Simulation summary

r²SCAN+rVV10 run on VWN₂Se₂ [P4/mmm, #123], under biaxial strain of +3% in the (001) plane finished: largest on-site spin moment = 1.501 μ_B
PBE+D3(BJ) run on wurtzite indium nitride finished: minimum optical phonon frequency ω_min at the Γ point (imaginary modes negative) = 82.28 cm-1
PBE+rVV10L run on SnPbBr₄ [P2/m, #10] finished: calculated smallest valence-to-conduction band gap at the same k-point = 2.095 eV
DFT (r2SCAN) run on ordered Sn₀.₁₂₅Si₀.₈₇₅ [P3m1, #156], under biaxial strain of +2% in the (0001) plane finished: out-of-plane strain normal to (0001) = -0.647 %
DFT (PBEsol) run on Pb₄PtO₆ [R3̄c, #167] finished: volume = 16.2 Å3/atom
DFT (PBE) run on ordered In₀.₅Ga₀.₅Se [I222, #23] finished: formation energy = -0.44 eV atom⁻¹
DFT (PBE) run on ZrCo₃B₃C [P6₃/m, #176] finished: largest on-site spin moment = 0.000 μ_B
DFT (PBEsol) run on hcp Cu [P63/mmc] (remark: without LO-TO splitting) finished: highest optical phonon frequency at Γ = 261 cm-1
MACE-MPA-0 (machine-learned potential) run on PbGeO₄ [Cmmm, #65] finished: modulus of rigidity (Hill average) = 75.28 GPa, E_VRH = 195.9 GPa, Voigt-Reuss-Hill Poisson ratio ν_VRH = 0.301, v_L (polycrystal) = 5.811 km/s, polycrystalline shear wave velocity = 3.099 km/s, θ_D from elastic constants = 448.5 K
MACE-MPA-0 (machine-learned potential) run on GaAlO₃ [R3c, #161] finished: volume = 9.3 Å3/atom
DFT (PBEsol) run on Sr2FeNbO6 [P4/mmm] finished: density of states within about 0.2 eV of the Fermi energy = 0.273 states/eV per atom, spin polarization near the Fermi level = -41.69 %, largest on-site spin moment = 3.273 μ_B
PET-OMAD-S (machine-learned potential) run on Zr₂CN [R3̄m, #166], under biaxial strain of -0.75% in the (0001) plane finished: volume = 12.1 Å3/atom
SevenNet-l3i5 (machine-learned potential) run on Fe₂NiPtB₄ [Pm, #6], under biaxial strain of -3% in the (001) plane finished: total energy per atom referenced to zero strain = 18.52 meV per atom, average in-plane stress (σ_xx + σ_yy)/2 (tensile > 0) = -5.324 GPa
PBE0@PBE run on indium tantalate (InTaO₄) [Cmmm, #65], +2% biaxial strain parallel to (100), zero out-of-plane strain finished: calculated smallest valence-to-conduction band gap at the same k-point = 4.925 eV
DFT (PBE) run on NbWSi₄ [Amm2, #38], under biaxial strain of +1.5% in the (010) plane finished: longest center-to-vertex distance in the Nb coordination polyhedron = 2.776 Å, out-of-plane strain normal to (010) = -1.423 %
DFT (LDA) run on In₂GaNAs₂ [Imm2, #44] finished: density of states within about 0.2 eV of the Fermi energy = 0.112 states/eV per atom
PBE+D3(BJ) run on Hf₃SSe₅ [P3m1, #156], at p = 1 GPa finished: volume = 23.1 Å3/atom
HSE06@PBE run on Si₅P₆O₂₅ [R3̄, #148] finished: calculated smallest valence-to-conduction band gap at the same k-point = 7.591 eV
PBEsol+D3(BJ) run on LiZnF₃ [Cmcm, #63] finished: volume = 10.0 Å3/atom
DFT (PBE) run on ordered Ge₀.₇₅Si₀.₂₅ [P4̄m2, #115] finished: volume = 23.0 Å3/atom
DFT (r2SCAN) run on Ag2Cu2SeTe [P4mm], on the lattice of Na2Cu2SeTe finished: mean nearest-neighbour distance = 2.700 Å, avg. NN distance at the Ag site (9 neighbors) = 2.942 Å
DFT (PBE) run on Ba2SrSn3O9 [P-3m1], on the lattice of Ba2SrTi3O9 finished: mean nearest-neighbour distance = 2.180 Å, avg. NN distance at the Sn site (3 neighbors) = 2.015 Å
PET-OMat-S+D3(BJ) (machine-learned potential) run on C [Fd-3m], +0.75% biaxial strain in the (111) plane finished: total energy per atom referenced to zero strain = 2.362 meV per atom, average in-plane stress (σ_xx + σ_yy)/2 (tensile > 0) = 8.868 GPa
DFT (LDA) run on SnGeSi2O8 [Amm2] (remark: doubtful: it includes the strain energy of another functional's geometry) finished: formation energy = -2.42 eV atom⁻¹
DFT (LDA) run on Mg₃Cu₂O₄Cl₂ [I4/mmm, #139] finished: volume = 12.0 Å3/atom
rigid-ion Morse (force field) run on Mg4SnSiO8 [F-43m] (remark: without LO-TO splitting) finished: highest optical phonon frequency at Γ = 894 cm-1
DFT (PBE) run on WTaAl₆ [C2/m, #12] finished: volume = 15.6 Å3/atom
PBE+D3(BJ) run on ordered AlSe₀.₇₅S₀.₂₅ [P3m1, #156] finished: formation energy = -0.71 eV atom⁻¹
DFT (PBEsol) run on ordered Al₀.₇₅Ga₀.₂₅N [Pm3̄m, #221], at p = 4 GPa finished: minimum optical phonon frequency ω_min at the Γ point (imaginary modes negative) = 228.6 cm-1
DFT (PBE) run on PbGe₂Te₃ [P3̄m1, #164], under biaxial strain of +0.5% in the (0001) plane finished: total energy per atom referenced to zero strain = 0.312 meV per atom, average in-plane stress (σ_xx + σ_yy)/2 (tensile > 0) = 0.374 GPa
DFT (LDA) run on ordered Ge₀.₅Si₂.₅N₄ [I4̄, #82] (remark: doubtful) finished: m_h* (harmonic average over directions) = 1.276 m₀
DFT (PBEsol) run on Y3CdAlS7 [P63] finished: volume = 20.4 Å3/atom